Computed values

Ir3InAl2 (space group P4/mmm), neutral Ir vacancy (8-fold site), 24-atom cell by r2SCAN => DOS near E_F (about ±0.4 eV) 0.259 states/eV per atom
GaAl4N5(110) surface (space group I4/m), 9.1 Å slab by PBEsol => electron affinity (EA) 2.85 eV
Sc2GaAl2N5 (space group Imm2), neutral Ga vacancy, 50-atom cell by r2SCAN => computed largest spacing between adjacent energy levels near the Fermi level 1.226 eV, computed occupied-unoccupied gap 0.454 eV
NbSeTe (space group R3m), two-dimensional structure, 3 monolayers by LDA (remark: doubtful) => workfunction 5.48 eV
Cd4STe3 (space group Pmm2), chlorine atom occupying a tellurium lattice site (site 2 of 2), 1 of 12 replaced by PET-OMAD-S+D3(BJ) (machine-learned potential) => substitutional energy -0.52 eV
WPd4Au (space group Pmmm) by HSE06 => DOS near E_F (about ±0.4 eV) 0.413 states/eV per atom
La2W2O9 (space group P-1) by r2SCAN => computed largest spacing between adjacent energy levels near the Fermi level 3.478 eV, computed occupied-unoccupied gap 3.478 eV
SrPb4Se2S3 (space group Immm) by r2SCAN => formation energy per atom -1.01 eV per atom
D022 TaNi3(100) surface, 5.4 Å slab by vdW-DF2 => workfunction 4.84 eV
W2V2S7Se (space group P3m1), neutral V vacancy (next to 6 S), 36-atom cell by r2SCAN => DOS near E_F (about ±0.4 eV) 0.168 states/eV per atom, maximum spin magnetic moment on a single atom 0.957 μ_B
MgS (space group I-43m) by r2SCAN => G_VRH 10.32 GPa, VRH-averaged elastic modulus E 28.77 GPa, elastic tensor component C11 48.79 GPa, elastic tensor component C12 43.17 GPa, elastic tensor component C44 22.66 GPa, Poisson's ratio from the Hill-averaged bulk and shear moduli 0.394
Hg3Zn2Te5 (space group Cm), chlorine atom occupying a tellurium lattice site (site 4 of 5), 1 of 15 replaced by HSE06 (remark: doubtful) => substitutional energy 0.56 eV
HgIn4P4S (space group R3m) by HSE06 => length of lattice vector a 4.174 Å, lattice constant c 51.21 Å, crystallographic density D_x 5.261 g cm⁻³, nearest-neighbor distance averaged over all atoms 2.522 Å, separation of the closest pair of atoms 2.471 Å
HfCrS2Te2 (space group P2/m), two-dimensional structure, 2 monolayers by LDA => workfunction 5.45 eV
FeCo8 (space group I4/mmm) by PBEsol+DMFT => largest screened d-shell local moment in the paramagnetic phase 1.702 μ_B, maximum equal-time d-shell moment 2.348 μ_B, quasiparticle mass enhancement 2.296
ZrNbNiP(010) surface (space group P21/m), 3.6 Å slab by r2SCAN => surface formation energy 2.31 J/m2